compound  space group  system  method  result
NaSbTeSe  R3m  temperature: 900, bands: hse06, carriers: holes, doping: 19  perturbation theory (r2SCAN)  AMSET input high-frequency relative permittivity 12.4
AcCdPO  P4/nmm  temperature: 300, mass of: Ac, mass: 138.9  Boltzmann equation in r2SCAN, with Ac's mass set to 138.9  relative coherence contribution to the lattice thermal conductivity at 300 K (BTE, r2SCAN, one element's mass changed) 1.47 %; Γ_4ph/Γ_total of heat-carrying phonons at 300 K (r2SCAN, BTE, mass of one element changed) 10.3 %; phonon MFP at 50% κL accumulation at 300 K from the r2SCAN BTE with the atomic mass of one element modified 26.3 nm; κL along a at 300 K (BTE, r2SCAN, one element's mass modified) 8.43 W/(m K); κL along b at 300 K (r2SCAN, phonon BTE, modified mass for one element) 8.43 W/(m K); phonon thermal conductivity in the c direction at 300 K from the BTE with r2SCAN force constants and one element assigned a different mass 3.36 W/(m K)
Pd3Bi5Te  P3m1  -  isotropic Eliashberg theory in r2SCAN  isotropic Eliashberg Tc (r2SCAN) 0.4 K
MgSi4C4  R-3m  -  HSE06 with spin-orbit coupling where it matters, at 300 K  hole density-of-states effective mass (HSE06) 1.95 m₀
BAsO3  P213  -  hybrid DFT (HSE06)  computed E_gap 6.38 eV
Pt2SnO6  Pm  -  DFT (r2SCAN)  shear modulus of elasticity 46 GPa; Young's modulus 117 GPa
Ba16ScGa7Nb8O48  Fm-3m  -  hybrid DFT (HSE06)  computed E_gap 4.66 eV
Fr2GeO3(041)  Cmce  -  DFT (PBEsol)  surface energy σ 0.17 J/m^2
Rb2PbUO6(100)  Fm-3m  -  DFT (r2SCAN)  ionization energy 4.48 eV
Cu3PSe3S  Cm  -  DFT (r2SCAN)  atomic volume 19.6 Å3/atom
NaLiN2  Pnma  -  hybrid DFT (HSE06)  B (HSE06) 50 GPa; shear modulus (HSE06) 30 GPa; elastic modulus E at the HSE06 level 75 GPa
NiGeO3  R-3  temperature: 300  Boltzmann equation in r2SCAN  average relative linewidth ⟨Γ/ω⟩ at 300 K from the r2SCAN phonon Boltzmann equation 1.27 %; off-diagonal fraction κOD/κL at 300 K (BTE, r2SCAN) 1.72 %
NiSi3P4  Pmn21  -  DFT (r2SCAN)  B0 116 GPa
Sr2Pd9Sb3  C2/c  (11-1) surface  DFT (r2SCAN)  surface energy σ 1.03 J/m^2
Ba2HgTe3  Pnma  -  DFT (r2SCAN)  shear modulus of elasticity 15 GPa; Young's modulus 39 GPa
Si3C4  Pbam  -  r2SCAN+rVV10  B0 234 GPa